DFT results

[HSE06] Bi2Sn2KCs [No. 156]: energy of formation = -0.30 eV per atom
[PBE] Ti2CeSi2 [No. 139]: energy of formation = -0.68 eV per atom
[r2SCAN] Bi2AuPtY2 [No. 115], nonmagnetic calculation: energy of formation = -0.92 eV per atom
[HSEsol] ScHS [No. 187]: energy of formation = -1.63 eV per atom
[r2SCAN+U] V2Sr7O10 [No. 139]: energy of formation = -2.90 eV per atom
[r2SCAN] CuMnLaGe2 [No. 129]: energy of formation = -0.62 eV per atom
[r2SCAN] LiNaCl2 [No. 92]: energy of formation = -2.06 eV per atom
[r2SCAN] Ir3Na5O12 [No. 174]: energy of formation = -1.16 eV per atom
[r2SCAN+U] Sr2CoUO6 [P21/c]: energy of formation = -2.95 eV per atom
[r2SCAN+U] Fe7Ca2O11 [No. 2]: energy of formation = -1.95 eV per atom
[r2SCAN] CoNa3O4 [No. 2]: energy of formation = -1.36 eV per atom
[r2SCAN] LiZn2InTe4 [I-42m]: energy of formation = -0.67 eV per atom